DFT results

| formula | space group | functional | result |
|---|---|---|---|
| A15 V3Co | - | r2SCAN, quasi-harmonic to first order | mean linear thermal expansion at 300 K by r2SCAN 6.7 10⁻⁶/K; mean linear thermal expansion from 300 to 1000 K by r2SCAN 7.4 10⁻⁶/K; mean Grüneisen parameter at 300 K by r2SCAN 1.46; thermal pressure coefficient at 300 K by r2SCAN 4.51 MPa/K |
| Cu2InBSe4 | I-42m | r2SCAN, quasi-harmonic to first order | mean linear thermal expansion at 300 K by r2SCAN 9.7 10⁻⁶/K; mean linear thermal expansion from 300 to 1000 K by r2SCAN 10.6 10⁻⁶/K; mean Grüneisen parameter at 300 K by r2SCAN 1.18; thermal pressure coefficient at 300 K by r2SCAN 2.18 MPa/K; thermal expansion along a at 300 K by r2SCAN 8.5 10⁻⁶/K; thermal expansion along b at 300 K by r2SCAN 8.5 10⁻⁶/K |
| ZnTi4N3 | P63/mmc | r2SCAN, quasi-harmonic to first order | mean linear thermal expansion at 300 K by r2SCAN 7.8 10⁻⁶/K; mean linear thermal expansion from 300 to 1000 K by r2SCAN 9.17 10⁻⁶/K; mean Grüneisen parameter at 300 K by r2SCAN 1.56; thermal pressure coefficient at 300 K by r2SCAN 4.52 MPa/K |
| Ag2SiSe3 | P21/c | r2SCAN, quasi-harmonic to first order | mean linear thermal expansion at 300 K by r2SCAN 16.5 10⁻⁶/K; mean Grüneisen parameter at 300 K by r2SCAN 1.09; thermal pressure coefficient at 300 K by r2SCAN 1.72 MPa/K; thermal expansion along a at 300 K by r2SCAN 17.2 10⁻⁶/K; thermal expansion along b at 300 K by r2SCAN 8.9 10⁻⁶/K; thermal expansion along c at 300 K by r2SCAN 22.8 10⁻⁶/K |
| ZnInGaO4 | R3m | r2SCAN, quasi-harmonic to first order | mean linear thermal expansion at 300 K by r2SCAN 5.8 10⁻⁶/K; mean linear thermal expansion from 300 to 1000 K by r2SCAN 7.3 10⁻⁶/K; mean Grüneisen parameter at 300 K by r2SCAN 1.11; thermal pressure coefficient at 300 K by r2SCAN 3.07 MPa/K |
| ZrNi3Ge2 | C2/m | r2SCAN, quasi-harmonic to first order | mean linear thermal expansion at 300 K by r2SCAN 10.4 10⁻⁶/K; mean linear thermal expansion from 300 to 1000 K by r2SCAN 11.0 10⁻⁶/K; mean Grüneisen parameter at 300 K by r2SCAN 1.87; thermal pressure coefficient at 300 K by r2SCAN 5.27 MPa/K |
| CdInAsS | P3m1 | r2SCAN+rVV10, quasi-harmonic to first order | mean linear thermal expansion at 300 K by r2SCAN 5.2 10⁻⁶/K; mean linear thermal expansion from 300 to 1000 K by r2SCAN 5.7 10⁻⁶/K; mean Grüneisen parameter at 300 K by r2SCAN 0.64; thermal pressure coefficient at 300 K by r2SCAN 0.93 MPa/K; thermal expansion along a at 300 K by r2SCAN 5.6 10⁻⁶/K; thermal expansion along b at 300 K by r2SCAN 5.6 10⁻⁶/K |
| Sc2Hf2N3 | C2/m | r2SCAN, quasi-harmonic to first order | mean linear thermal expansion at 300 K by r2SCAN 6.3 10⁻⁶/K; mean linear thermal expansion from 300 to 1000 K by r2SCAN 7.52 10⁻⁶/K; mean Grüneisen parameter at 300 K by r2SCAN 1.40; thermal pressure coefficient at 300 K by r2SCAN 3.52 MPa/K |
| KEuMo2O8 | P-1 | r2SCAN, quasi-harmonic to first order | mean linear thermal expansion at 300 K by r2SCAN 17.4 10⁻⁶/K; mean linear thermal expansion from 300 to 1000 K by r2SCAN 18.6 10⁻⁶/K; mean Grüneisen parameter at 300 K by r2SCAN 1.16; thermal pressure coefficient at 300 K by r2SCAN 2.53 MPa/K |
| Heusler Co2MnGa | - | r2SCAN, quasi-harmonic to first order | mean linear thermal expansion at 300 K by r2SCAN 13.47 10⁻⁶/K; mean linear thermal expansion from 300 to 1000 K by r2SCAN 15.1 10⁻⁶/K; mean Grüneisen parameter at 300 K by r2SCAN 2.04; thermal pressure coefficient at 300 K by r2SCAN 6.82 MPa/K |
| ZnTi5N6 | C2/m | r2SCAN, quasi-harmonic to first order | mean linear thermal expansion at 300 K by r2SCAN 8.8 10⁻⁶/K; mean linear thermal expansion from 300 to 1000 K by r2SCAN 10.5 10⁻⁶/K; mean Grüneisen parameter at 300 K by r2SCAN 2.17; thermal pressure coefficient at 300 K by r2SCAN 7.16 MPa/K |
| FeN | F-43m | r2SCAN, quasi-harmonic to first order | mean linear thermal expansion at 300 K by r2SCAN 1.3 10⁻⁶/K; mean linear thermal expansion from 300 to 1000 K by r2SCAN 2.5 10⁻⁶/K; mean Grüneisen parameter at 300 K by r2SCAN 0.23; thermal pressure coefficient at 300 K by r2SCAN 0.67 MPa/K |
| Sc6Al2O | Fm-3m | r2SCAN, quasi-harmonic to first order | mean linear thermal expansion at 300 K by r2SCAN 11.0 10⁻⁶/K; mean linear thermal expansion from 300 to 1000 K by r2SCAN 12.0 10⁻⁶/K; mean Grüneisen parameter at 300 K by r2SCAN 1.35; thermal pressure coefficient at 300 K by r2SCAN 2.72 MPa/K |
| ScCo2B2 | I4/mmm | r2SCAN, quasi-harmonic to first order | mean linear thermal expansion at 300 K by r2SCAN 10.3 10⁻⁶/K; mean linear thermal expansion from 300 to 1000 K by r2SCAN 11.5 10⁻⁶/K; mean Grüneisen parameter at 300 K by r2SCAN 1.64; thermal pressure coefficient at 300 K by r2SCAN 5.27 MPa/K |
| SrBe2N2 | I4/mcm | r2SCAN, quasi-harmonic to first order | mean linear thermal expansion at 300 K by r2SCAN 9.7 10⁻⁶/K; mean linear thermal expansion from 300 to 1000 K by r2SCAN 11.6 10⁻⁶/K; mean Grüneisen parameter at 300 K by r2SCAN 1.27; thermal pressure coefficient at 300 K by r2SCAN 2.76 MPa/K |
| Y2Ni7 | R-3m | r2SCAN, quasi-harmonic to first order | mean linear thermal expansion at 300 K by r2SCAN 10.97 10⁻⁶/K; mean linear thermal expansion from 300 to 1000 K by r2SCAN 11.7 10⁻⁶/K; mean Grüneisen parameter at 300 K by r2SCAN 1.68; thermal pressure coefficient at 300 K by r2SCAN 4.82 MPa/K |
| Ba3Al10TiO20 | C2/m | r2SCAN, quasi-harmonic to first order | mean linear thermal expansion at 300 K by r2SCAN 5.5 10⁻⁶/K; mean linear thermal expansion from 300 to 1000 K by r2SCAN 7.1 10⁻⁶/K; mean Grüneisen parameter at 300 K by r2SCAN 0.94; thermal pressure coefficient at 300 K by r2SCAN 2.16 MPa/K |
| AgInSeS | Cc | r2SCAN+rVV10, quasi-harmonic to first order | mean linear thermal expansion at 300 K by r2SCAN 3.3 10⁻⁶/K; mean linear thermal expansion from 300 to 1000 K by r2SCAN 3.8 10⁻⁶/K; mean Grüneisen parameter at 300 K by r2SCAN 0.34; thermal pressure coefficient at 300 K by r2SCAN 0.52 MPa/K; thermal expansion along a at 300 K by r2SCAN 4.9 10⁻⁶/K; thermal expansion along b at 300 K by r2SCAN 8.0 10⁻⁶/K |
| K4Si23 clathrate | - | r2SCAN, quasi-harmonic to first order | mean linear thermal expansion at 300 K by r2SCAN 9.1 10⁻⁶/K; mean linear thermal expansion from 300 to 1000 K by r2SCAN 10.5 10⁻⁶/K; mean Grüneisen parameter at 300 K by r2SCAN 1.21; thermal pressure coefficient at 300 K by r2SCAN 2.13 MPa/K |
| CaFe2O4-type BaLa2O4 | - | r2SCAN, quasi-harmonic to first order | mean linear thermal expansion at 300 K by r2SCAN 12.5 10⁻⁶/K; mean linear thermal expansion from 300 to 1000 K by r2SCAN 13.2 10⁻⁶/K; mean Grüneisen parameter at 300 K by r2SCAN 1.52; thermal pressure coefficient at 300 K by r2SCAN 3.11 MPa/K |
| L12 MnNi3 | Pm-3m | r2SCAN, quasi-harmonic to first order | mean linear thermal expansion at 300 K by r2SCAN 11.3 10⁻⁶/K; mean linear thermal expansion from 300 to 1000 K by r2SCAN 12.1 10⁻⁶/K; mean Grüneisen parameter at 300 K by r2SCAN 1.82; thermal pressure coefficient at 300 K by r2SCAN 6.23 MPa/K |
| ZrCoGa | P-62m | r2SCAN, quasi-harmonic to first order | mean linear thermal expansion at 300 K by r2SCAN 10.04 10⁻⁶/K; mean linear thermal expansion from 300 to 1000 K by r2SCAN 10.6 10⁻⁶/K; mean Grüneisen parameter at 300 K by r2SCAN 1.67; thermal pressure coefficient at 300 K by r2SCAN 4.25 MPa/K |
| A15 Nb3Ir | - | r2SCAN, quasi-harmonic to first order | mean linear thermal expansion at 300 K by r2SCAN 5.2 10⁻⁶/K; mean linear thermal expansion from 300 to 1000 K by r2SCAN 5.4 10⁻⁶/K; mean Grüneisen parameter at 300 K by r2SCAN 1.56; thermal pressure coefficient at 300 K by r2SCAN 3.63 MPa/K |
| MgTe | F-43m | r2SCAN+rVV10, quasi-harmonic to first order | mean linear thermal expansion at 300 K by r2SCAN 5.2 10⁻⁶/K; mean linear thermal expansion from 300 to 1000 K by r2SCAN 5.9 10⁻⁶/K; mean Grüneisen parameter at 300 K by r2SCAN with dispersion forces 0.515; thermal pressure coefficient at 300 K by r2SCAN 0.60 MPa/K |